Crystal; Space group; Functional; Remark; Result
VWCr2; Fm-3m; PET-OMAD-S (machine-learned potential); -; "shear modulus (Hill average) 89.16 GPa; Young's modulus (Hill average) 238.2 GPa; elastic constant C11 416.1 GPa; elastic constant C12 155.4 GPa; elastic constant C44 68.85 GPa; Poisson's ratio (Hill average) 0.336"
K2SrGeCl6; R3; GGA-PBEsol; -; "shear modulus (Hill average) 8.47 GPa; Young's modulus (Hill average) 22.83 GPa; elastic constant C11 40.37 GPa; elastic constant C12 23.88 GPa; elastic constant C13 19.64 GPa"
TiNbWAl9; Fmm2; PET-OMAD-S (machine-learned potential); -; "shear modulus (Hill average) 86.58 GPa; Young's modulus (Hill average) 210.5 GPa; Poisson's ratio (Hill average) 0.216; longitudinal speed of sound in a polycrystal 6.812 km/s; transverse speed of sound in a polycrystal 4.100 km/s; elastic Debye temperature 544.4 K"
Ti2GaP; Cmcm; PET-OMat-S (machine-learned potential); -; "shear modulus (Hill average) 60.98 GPa; Young's modulus (Hill average) 156.5 GPa; Poisson's ratio (Hill average) 0.283; longitudinal speed of sound in a polycrystal 6.307 km/s; transverse speed of sound in a polycrystal 3.470 km/s; elastic Debye temperature 456.0 K"
Rh3Cu6InSn2; C2/m; MACE-MPA-0 (machine-learned potential); -; "shear modulus (Hill average) 56.68 GPa; Young's modulus (Hill average) 150.7 GPa; highest zone-centre vibration of the computed cell 211.0 cm⁻¹; energy of mixing from RhCu2In and RhCu2Sn in the P4/mmm structure -5.339 meV/atom; Poisson's ratio (Hill average) 0.329; longitudinal speed of sound in a polycrystal 4.747 km/s"
Nb3Mo3RuIr; Pmm2; PET-OMat-S (machine-learned potential); -; "shear modulus (Hill average) 104.4 GPa; Young's modulus (Hill average) 272.6 GPa; Poisson's ratio (Hill average) 0.305; longitudinal speed of sound in a polycrystal 5.842 km/s; transverse speed of sound in a polycrystal 3.095 km/s; elastic Debye temperature 405.6 K"
BeCuAlSe3; Cm; PET-OMAD-S (machine-learned potential); -; "shear modulus (Hill average) 32.58 GPa; Young's modulus (Hill average) 84.75 GPa; Poisson's ratio (Hill average) 0.301; longitudinal speed of sound in a polycrystal 4.923 km/s; transverse speed of sound in a polycrystal 2.628 km/s; elastic Debye temperature 323.4 K"
GeHgS2; P-3m1; PET-OMAD-S (machine-learned potential); -; "shear modulus (Hill average) 13.47 GPa; Young's modulus (Hill average) 35.41 GPa; elastic constant C11 103.8 GPa; elastic constant C12 37.63 GPa; elastic constant C13 8.03 GPa; elastic constant C33 31.28 GPa"
Sr4Au4Bi3Sb; P-43m; GGA-PBEsol; -; "shear modulus (Hill average) 20.38 GPa; Young's modulus (Hill average) 54.21 GPa; highest zone-centre vibration of the computed cell 144.3 cm⁻¹; energy of mixing from SrAuBi and SrAuSb in the F-43m structure 1.156 meV/atom; Poisson's ratio (Hill average) 0.330; longitudinal speed of sound in a polycrystal 2.981 km/s"
Li2TlAs; Fm-3m; MACE-MPA-0 (machine-learned potential); -; "shear modulus (Hill average) 13.82 GPa; Young's modulus (Hill average) 37.24 GPa; elastic constant C11 61.39 GPa; elastic constant C12 30.26 GPa; elastic constant C44 12.77 GPa; Poisson's ratio (Hill average) 0.347"
BaMgAuAg; R3m; MACE-MPA-0 (machine-learned potential); -; "shear modulus (Hill average) 16.93 GPa; Young's modulus (Hill average) 43.00 GPa; elastic constant C11 64.92 GPa; elastic constant C12 26.42 GPa; elastic constant C13 15.15 GPa; elastic constant C33 45.08 GPa"
AcInS2; P2_1/m; MACE-MPA-0+D3(BJ) (machine-learned potential); doubtful: it relaxed to a cell whose proportions differ from the given one's by over 8%; "shear modulus (Hill average) 27.04 GPa; Young's modulus (Hill average) 70.95 GPa; transverse speed of sound in a polycrystal 1.989 km/s; elastic Debye temperature 227.6 K"
Li2MgCl2Br2; Cmmm; PET-MAD-S 1.6 (machine-learned potential); -; "shear modulus (Hill average) 13.84 GPa; Young's modulus (Hill average) 35.15 GPa; Poisson's ratio (Hill average) 0.270; longitudinal speed of sound in a polycrystal 3.846 km/s; transverse speed of sound in a polycrystal 2.159 km/s; elastic Debye temperature 257.3 K"
Sc6InGaN8; R3m; PET-OMat-S+D3(BJ) (machine-learned potential); -; "shear modulus (Hill average) 121.9 GPa; Young's modulus (Hill average) 303.9 GPa; elastic constant C11 393.3 GPa; elastic constant C12 119.6 GPa; elastic constant C13 95.44 GPa; elastic constant C33 392.6 GPa"
Cs3Sc2AlSb3H3; R3; PET-MAD-S 1.6+D3(BJ) (machine-learned potential); -; "shear modulus (Hill average) 14.29 GPa; Young's modulus (Hill average) 35.99 GPa; elastic constant C11 57.67 GPa; elastic constant C12 27.34 GPa; elastic constant C13 10.53 GPa; elastic constant C33 30.41 GPa"
Sc2FePd; P4/mmm; MACE-MPA-0 (machine-learned potential); -; "shear modulus (Hill average) 47.80 GPa; Young's modulus (Hill average) 125.6 GPa; elastic constant C11 191.7 GPa; elastic constant C12 75.01 GPa; elastic constant C13 78.67 GPa; elastic constant C33 166.7 GPa"
Pd2PtAl; P4/mmm; PET-OMAD-S (machine-learned potential); -; "shear modulus (Hill average) 68.09 GPa; Young's modulus (Hill average) 183.0 GPa; elastic constant C11 287.0 GPa; elastic constant C12 134.0 GPa; elastic constant C13 168.4 GPa; elastic constant C33 243.1 GPa"
Cu2ZnPbTe4; I-42m; PET-OMat-S (machine-learned potential); -; "shear modulus (Hill average) 14.28 GPa; Young's modulus (Hill average) 38.59 GPa; elastic constant C11 55.70 GPa; elastic constant C12 37.34 GPa; elastic constant C13 37.42 GPa; elastic constant C33 53.94 GPa"
MnReAl10; Imm2; HSE06; -; "shear modulus (Hill average) 76.79 GPa; Young's modulus (Hill average) 193.8 GPa; highest zone-centre vibration of the computed cell 456.1 cm⁻¹; energy of mixing from MnAl5 and ReAl5 in the P-62m structure 3.982 meV/atom; Poisson's ratio (Hill average) 0.262; longitudinal speed of sound in a polycrystal 6.963 km/s"
ScNbAl4; F-43m; HSE06; -; "shear modulus (Hill average) 102.7 GPa; Young's modulus (Hill average) 240.5 GPa; elastic constant C11 267.1 GPa; elastic constant C12 49.03 GPa; elastic constant C44 98.72 GPa; Poisson's ratio (Hill average) 0.171"
Hg3Se2Te; P3m1; Stillinger-Weber (force field); -; "shear modulus (Hill average) 16.52 GPa; Young's modulus (Hill average) 44.40 GPa; elastic constant C11 69.67 GPa; elastic constant C12 37.33 GPa; elastic constant C13 34.39 GPa; elastic constant C33 75.52 GPa"
CdO; P4_2/mnm; PET-OMAD-S (machine-learned potential); -; "shear modulus (Hill average) 15.42 GPa; Young's modulus (Hill average) 43.81 GPa; elastic constant C11 94.98 GPa; elastic constant C12 75.90 GPa; elastic constant C13 96.86 GPa; elastic constant C33 168.2 GPa"
PdTe2; Pa-3; PET-OMAD-S (machine-learned potential); -; "shear modulus (Hill average) 20.20 GPa; Young's modulus (Hill average) 55.95 GPa; elastic constant C11 113.3 GPa; elastic constant C12 64.68 GPa; elastic constant C44 17.84 GPa; Poisson's ratio (Hill average) 0.385"
zinc-blende SiGe; F-43m; GGA-PBEsol; -; "shear modulus (Hill average) 57.32 GPa; Young's modulus (Hill average) 139.1 GPa; elastic constant C11 138.1 GPa; elastic constant C12 52.46 GPa; elastic constant C44 69.67 GPa"